hydroxylated m-HfO2(-111) surface (OH coverage: 2.3 nm⁻² terminal, 2.3 nm⁻² bridging), band of the O-H stretch of OH bonded to Hf (one mode per cell) at the reacting site before the step OH* + CF3COOH → O2CCF3* + H2O, 1.3 nm² supercell by DFT-PBEsol (remark: such values missed their lab check in r2SCAN+rVV10) → harmonic normal-mode frequency 3704 1/cm